Formula, Functional, Remark, Hopping rate per path in the easiest direction at 25 °C [s⁻¹], Hopping rate per path in the easiest direction at 100 °C [s⁻¹], Hopping rate per path in the easiest direction at 250 °C [s⁻¹], Hopping rate per path in the easiest direction at 400 °C [s⁻¹]
single Ru adatom on Cu(111) with Ni in a quarter of its top layer, transition-state theory on RPBE with r2SCAN+rVV10's prefactor, not checked against measurements; the added element's arrangement is assumed, 1400, 98000, 1.2e+07, 1.8e+08
single Co adatom on Ru(0001) with Ni in a quarter of its top layer, transition-state theory on PBEsol with r2SCAN+rVV10's prefactor, not checked against measurements; the added element's arrangement is assumed, 7800, 410000, 3.8e+07, 4.7e+08